When La₂LiO₆V in No. 14 is calculated with r2SCAN, the electronic permittivity is 5.54, the lowest optical vibration at Γ is 57 cm⁻¹, the highest vibration at Γ, with the longitudinal shift is 720 cm⁻¹, the lowest polar vibration is 57 cm⁻¹ and the static birefringence is 0.83. We ran r2SCAN on Bi₂Cl₅F₃Rb₂ in No. 38 and found that its electronic permittivity is 3.41.